{"compound": "CaSiF6", "space_group": "R-3, no. 148", "system": "[0001] axis strained uniaxially by +2%", "method": "r²SCAN", "remark": "doubtful: it relaxed to a cell whose proportions differ from the given one's by over 8%", "atomic volume [Å³ per atom]": 13.1}